DFT results

La-substituted m-phase ZrO2 (P21/c) with a La cation fraction of 6.25% and a compensating O-vacancy fraction of 1.56%, clamped to the polar phase's (001) plane at 0% biaxial strain, in its own lowest orientation, one quasi-random Zr30La2O63 cell
functional: r2SCAN+rVV10
crystal density: 5.912 g/cm^3
effective polar phonon frequency: 335 cm-1

titanium disilicide (Fddd), randomly placed Si vacancies, 6.2 per 100 lattice sites, or 9% of the Si sites
functional: PBEsol
crystal density: 4.00 g/cm^3
volumetric strain with respect to the ideal crystal with an equal number of sites (error bar of at least 0.5 percentage points): -0.8 %

wurtzite Al0.75Sc0.25N co-doped with Ca on 2.08% of cation sites and O on 2.08% of anion sites, stress-free, one quasi-random Al35Sc12CaN47O cell
functional: r2SCAN+rVV10
crystal density: 3.357 g/cm^3
effective polar-mode frequency perpendicular to the c-axis: 618 cm-1
effective polar phonon frequency along the c axis: 502 cm-1

tetragonal Hf0.5Zr0.5O2:Ti (P42/nmc, Ti at 9.38% of cations), stress-free, one quasi-random Zr15Hf14Ti3O64 cell
functional: r2SCAN+rVV10
remark: the tetragonal cell is distorted, and is tetragonal only on average
crystal density: 7.840 g/cm^3
effective polar phonon frequency: 214 cm-1

polar Pca2₁ Hf0.5Zr0.5O2 containing Lu on 6.25% of cation sites together with compensating O-site vacancies on 1.56% of O sites, (111) film at -2% biaxial strain, one quasi-random Hf15Zr15Lu2O63 cell
functional: r2SCAN+rVV10
crystal density: 8.493 g/cm^3
effective polar phonon frequency: 317 cm-1

wurtzite ZnO co-doped with Li (25% of cation sites) and Sc (25% of cation sites), stress-free, one quasi-random Zn24Li12Sc12O48 cell
functional: r2SCAN+rVV10
crystal density: 4.416 g/cm^3
effective polar-mode frequency perpendicular to the c-axis: 414 cm-1
effective polar phonon frequency along the c axis: 263 cm-1

solid Al2(OtBu)2(Me)2Cl2, molecular crystal, space group P21/c, 2 formula units per primitive cell, hypothetical packing copied from the Ga analogue
functional: rev-vdW-DF2
calculated density: 1.199 g/cm^3
length of the unique-axis lattice vector: 15.034 Å

Al-substituted m-phase HfO2 (P21/c) with an Al cation fraction of 6.25% and a compensating O-vacancy fraction of 1.56%, clamped to the polar phase's (111) plane at +1% biaxial strain, in its own lowest orientation, one quasi-random Hf30Al2O63 cell
functional: r2SCAN+rVV10
remark: the monoclinic phase is strongly distorted
crystal density: 9.536 g/cm^3
effective polar phonon frequency: 259 cm-1